Simulation summary

* fluorinated monoclinic HfO₂(1̄11) with 18.3 × 10¹⁴ F atoms/cm², one impact of a neutral 50 eV Xe atom, θ = 0°, impact point 0.1 Å from the uppermost Hf atom, impact parameter 0.54 Å to an F at +1.8 Å and 0.10 Å to an Hf at 0 Å relative to the top, Ts = 0 K, depth positive below the highest host atom, negative above: r2SCAN molecular dynamics (remark: one trajectory, not a mean) potential energy change at 55.2 fs 19.37 eV, potential energy change at 63.6 fs 19.98 eV, potential energy change at 147.6 fs 27.91 eV, potential energy change at 189.5 fs 24.61 eV, potential energy change at 229.2 fs 24.83 eV, potential energy change at 305.4 fs 16.69 eV
* α-cristobalite SiO₂(101) with 4.9 single silanols per nm², after adding 4.9 HCl per nm², one impact of a neutral 25 eV Ar atom, incident along the surface normal, on a trajectory passing 1.69 Å from the H atom 0.7 Å above the top and 1.79 Å from the O atom at the top, substrate at 0 K, depth measured down from the topmost host atom, negative above it: r2SCAN molecular dynamics (remark: one trajectory, not a mean) potential energy change at 317.8 fs 6.22 eV, potential energy change at 522.2 fs 3.43 eV
* Si(100)-(2×1), with one OH and one H on each dimer, and every OH on the same side of the row, after 3.4 exchanges per nm² of OH for Cl, one impact of a neutral 25 eV Ar atom, normal impact, in-plane distance from the aim point 1.39 Å for Cl (height 1.9 Å) and 1.74 Å for Si (depth 0.1 Å), sample at 0 K, depths referenced to the topmost host atom, negative outward: r2SCAN molecular dynamics (remark: one trajectory, not a mean) potential energy change at 1.2 fs -0.01 eV, potential energy change at 7.1 fs 0.05 eV, potential energy change at 13 fs 0.65 eV, potential energy change at 19.1 fs 3.33 eV, potential energy change at 25.9 fs 6.32 eV, potential energy change at 33.3 fs 3.18 eV
* single-layer MoS₂ nanosheet, one impact of a neutral 50 eV Ar atom, polar angle of incidence 75°, impact parameters of 1.18 Å and 0.63 Å with respect to two first-layer S atoms, surface temperature 0 K, depth counted downward from the top host atom: r2SCAN molecular dynamics (remark: one trajectory, not a mean) potential energy change at 25.9 fs 0.40 eV, potential energy change at 30.1 fs 0.61 eV, potential energy change at 55.6 fs 3.38 eV, potential energy change at 61.7 fs 6.12 eV, potential energy change at 73.4 fs 3.77 eV, potential energy change at 95.6 fs 1.86 eV